First-principles data

* bixbyite-type Sm2O3: DFT-r2SCAN (remark: 4f moments left out) magnetic moment per atom 0.00 Bohr magnetons per atom